Sr2Pd3AgGa4 in P-4m2
functional: r²SCAN
electrons per atom (filled shells, Pd 4d): 9.4
band centre from the Fermi level (filled shells, Pd 4d): -3.31 eV
electrons per atom (filled shells, Ag 4d): 9.7
band centre from the Fermi level (filled shells, Ag 4d): -5.44 eV
electrons per atom (filled shells, Ga 4s): 1.4
band centre from the Fermi level (filled shells, Ga 4s): -6.37 eV

NbI3 in C2/m
functional: r2SCAN+rVV10 shifted to the HSE06 gap
refractive index at long wavelengths: 2.74
electronic permittivity: 7.52
refractive index at 589 nm: 2.86
birefringence at long wavelengths: 0.537
birefringence at 589 nm: 1.751
onset of direct absorption at 1 per μm: 1.11 eV

Ag5Br4F2 in No. 12
functional: r2SCAN+rVV10
energy of formation: -0.6 eV/atom

CuMgLa2 in No. 123
functional: r²SCAN
quadrupole coupling size (Mg): 0.649 MHz
highest NQR line (Mg): 0.195 MHz
field gradient Vzz (Cu): -0.34 ×10²¹ V/m²
field gradient's asymmetry (Cu): 0.00
quadrupole coupling size (Cu): 1.81 MHz
highest NQR line (Cu): 0.904 MHz

In2Pt3Sb in No. 63
functional: r²SCAN
quadrupole coupling size (Sb): 42.5 MHz
highest NQR line (Sb): 12.7 MHz

Ag2CdGeTe4 in I-42m
functional: r2SCAN+rVV10
shear modulus: 13.4 GPa
Young's modulus: 36.6 GPa
Poisson ratio: 0.37
density: 5.98 g/cm³
hydrostatic bulk modulus: 46.0 GPa
universal anisotropy index: 0.85

Pa2Pd2PbS6 in No. 2
functional: r²SCAN
distance to the next valence band: 0.11 eV

Au5ScY4 in No. 123
functional: r²SCAN
elastic constant (C11): 142 GPa
elastic constant (C12): 75.8 GPa
elastic constant (C13): 75.6 GPa
elastic constant (C33): 149 GPa
elastic constant (C44): 36.2 GPa
elastic constant (C66): 37.7 GPa